Calculated properties

Task: estimate the DFT-HSE06 result for a nearest-neighbor N(O)–Cl(O) pair in monoclinic ZrO2 (P2_1/c) (charge +3, spin 1/2, on the O site with 3 Zr at a mean 2.09 Å and the O site with 3 Zr at a mean 2.09 Å, about C1 symmetry, nucleus: Zr with 7 O at 2.07 to 2.29 Å, 3.02 Å from the atom with the most spin) (remark: the isotropic part is numerically unsure by about 3 MHz; the isotropic part lacks core polarization).
Answer: smallest-magnitude principal value of the ⁹¹Zr hyperfine tensor -9.05 MHz, ⁹¹Zr principal hyperfine coupling constant of intermediate magnitude -9.21 MHz and A(⁹¹Zr) principal value (largest in magnitude) -14.5 MHz